{"compound": "La1 Pb2 Pt1 Si1", "space_group": "No. 107", "method": "WC", "DOS within ~0.2 eV of EF [states/eV per atom]": 0.322}
{"compound": "CoRu2Sb", "space_group": "Fm-3m", "method": "LDA", "DOS within ~0.2 eV of EF [states/eV per atom]": 1.299, "Fermi-surface average of vF [10⁵ m/s]": 2.025, "spin polarisation of the electronic states near the Fermi level [%]": -37.46, "maximum local spin moment [μB]": 1.652}
{"compound": "C3 W4", "space_group": "No. 166", "method": "PBEsol", "DOS within ~0.2 eV of EF [states/eV per atom]": 0.465, "modulus of rigidity (Hill average) [GPa]": 151.6, "modulus of elasticity (Hill average) [GPa]": 397.0, "elastic stiffness constant C11 [GPa]": 535.6, "elastic stiffness constant C12 [GPa]": 180.9, "elastic stiffness constant C13 [GPa]": 290.9}
{"compound": "C1 In6 N2", "space_group": "No. 12", "method": "HSE06", "DOS within ~0.2 eV of EF [states/eV per atom]": 0.198}
{"compound": "Se3 Zr2", "space_group": "No. 148", "method": "PBEsol", "DOS within ~0.2 eV of EF [states/eV per atom]": 0.426}
{"compound": "Mo1 Pb2 S4 Se2", "space_group": "No. 164", "method": "LDA", "remark": "doubtful", "DOS within ~0.2 eV of EF [states/eV per atom]": 0.515}
{"compound": "MgZr2Mo", "space_group": "P4/mmm", "system": "+1.5% uniaxial strain along [001]", "method": "SOGGA11", "remark": "doubtful: it relaxed to a cell whose proportions differ from the given one's by over 8%", "DOS within ~0.2 eV of EF [states/eV per atom]": 1.047, "Fermi-surface average of vF [10⁵ m/s]": 2.632, "strain energy per atom [meV per atom]": 0.207, "tension-positive uniaxial stress [GPa]": 0.247}
{"compound": "Co1 Cr1 Pt2", "space_group": "No. 123", "system": "+1.5% biaxial strain parallel to (001)", "method": "HSE06", "remark": "doubtful: the cells may be in different spin or electronic states, so their differences needn't come from the stated change", "DOS within ~0.2 eV of EF [states/eV per atom]": 0.611, "spin polarisation of the electronic states near the Fermi level [%]": 5.40, "maximum local spin moment [μB]": 3.494, "strain energy per atom [meV per atom]": 67.06, "mean in-plane stress (negative in compression) [GPa]": 3.397}
{"compound": "Ca1 Ir1 O3", "space_group": "No. 182", "system": "under 4 GPa pressure", "method": "mBEEF", "DOS within ~0.2 eV of EF [states/eV per atom]": 0.539}
{"compound": "Au5 Si1 Zn4", "space_group": "No. 123", "method": "vdW-DF-cx", "DOS within ~0.2 eV of EF [states/eV per atom]": 0.244}
{"compound": "Pt1 Rh1 W6", "space_group": "No. 123", "system": "under 3 GPa pressure", "method": "vdW-DF3-opt1", "DOS within ~0.2 eV of EF [states/eV per atom]": 0.899}
{"compound": "Co3 Ni2", "space_group": "No. 123", "method": "vdW-DF-cx", "DOS within ~0.2 eV of EF [states/eV per atom]": 1.135, "spin polarisation of the electronic states near the Fermi level [%]": -73.29, "maximum local spin moment [μB]": 1.662}
{"compound": "Ag1 Al5 Cu1 Pt1", "space_group": "No. 156", "method": "M06-SX", "DOS within ~0.2 eV of EF [states/eV per atom]": 0.181}
{"compound": "Bi1 S2 Sc1", "space_group": "No. 15", "method": "r2SCAN", "DOS within ~0.2 eV of EF [states/eV per atom]": 0.120}
{"compound": "C1 Ni2 P2 Sr2", "space_group": "No. 12", "method": "r2SCAN", "DOS within ~0.2 eV of EF [states/eV per atom]": 0.420}
{"compound": "C1 Sc2", "space_group": "No. 164", "system": "-0.75% biaxial strain parallel to (0001)", "method": "r2SCAN+rVV10", "DOS within ~0.2 eV of EF [states/eV per atom]": 0.736, "Fermi-surface average of vF [10⁵ m/s]": 2.228, "strain energy per atom [meV per atom]": 1.679, "mean in-plane stress (negative in compression) [GPa]": -1.994}
{"compound": "Mo1 Ni2 Si4 Zr1", "space_group": "No. 99", "method": "HSE12", "DOS within ~0.2 eV of EF [states/eV per atom]": 0.289}
{"compound": "As2 Ga3 N1", "space_group": "No. 44", "method": "WC", "DOS within ~0.2 eV of EF [states/eV per atom]": 0.037}
{"compound": "C2 Ga1 Nb4 Sb1", "space_group": "No. 187", "system": "under 3 GPa pressure", "method": "LAK", "DOS within ~0.2 eV of EF [states/eV per atom]": 0.343}
{"compound": "BaSrNi2Sn2", "space_group": "Cm", "system": "-0.75% biaxial strain in the (001) plane", "method": "r2SCAN", "DOS within ~0.2 eV of EF [states/eV per atom]": 0.547, "strain energy per atom [meV per atom]": 0.764, "mean in-plane stress (negative in compression) [GPa]": -0.589}
{"compound": "Ag1 Al5 Co2 Ni2", "space_group": "No. 10", "method": "r2SCAN", "DOS within ~0.2 eV of EF [states/eV per atom]": 0.467}
{"compound": "In3 Ta2", "space_group": "No. 83", "method": "LDA", "DOS within ~0.2 eV of EF [states/eV per atom]": 0.567}
{"compound": "Ag1 Ga2 In1 Sc4", "space_group": "No. 166", "system": "under 12 GPa pressure", "method": "r2SCAN", "DOS within ~0.2 eV of EF [states/eV per atom]": 0.725}
{"compound": "B4 Fe2 Mo1", "space_group": "No. 71", "method": "WC", "DOS within ~0.2 eV of EF [states/eV per atom]": 0.522, "spin polarisation of the electronic states near the Fermi level [%]": -61.26, "maximum local spin moment [μB]": 0.703}
{"compound": "Cu1 Ga2 Ni1 Zn4", "space_group": "No. 123", "method": "MS1", "remark": "doubtful", "DOS within ~0.2 eV of EF [states/eV per atom]": 0.296}
{"compound": "As3 B4 In1 N2", "space_group": "No. 160", "method": "r2SCAN", "DOS within ~0.2 eV of EF [states/eV per atom]": 0.106}
{"compound": "Ba2PtO2F2", "space_group": "I4/mmm", "system": "-2.4% biaxial strain in the (110) plane", "method": "PBEsol", "DOS within ~0.2 eV of EF [states/eV per atom]": 0.417, "strain energy per atom [meV per atom]": 9.697, "mean in-plane stress (negative in compression) [GPa]": -3.634}
{"compound": "A-type Eu2O3", "method": "TM", "DOS within ~0.2 eV of EF [states/eV per atom]": 1.319, "spin polarisation of the electronic states near the Fermi level [%]": 100, "maximum local spin moment [μB]": 5.950}
{"compound": "Ni1 Pd1 Sb2 Yb2", "space_group": "No. 115", "system": "at the lattice parameters of Yb2PdPtSb2", "method": "AM05", "remark": "4f moments left out", "DOS within ~0.2 eV of EF [states/eV per atom]": 0.862, "maximum local spin moment [μB]": 0.000}
{"compound": "Pd1 Ta1", "space_group": "No. 129", "method": "rSCAN", "DOS within ~0.2 eV of EF [states/eV per atom]": 0.519, "Fermi-surface average of vF [10⁵ m/s]": 4.686}
{"compound": "Au2 Cu1 Zn1", "space_group": "No. 123", "method": "r2SCAN+D3(BJ)", "DOS within ~0.2 eV of EF [states/eV per atom]": 0.260}
{"compound": "Cr1 Ru3", "space_group": "No. 221", "system": "uniaxial [001] strain of +2.4%", "method": "LAK", "DOS within ~0.2 eV of EF [states/eV per atom]": 1.066, "Fermi-surface average of vF [10⁵ m/s]": 4.377, "strain energy per atom [meV per atom]": 5.844, "tension-positive uniaxial stress [GPa]": 5.655}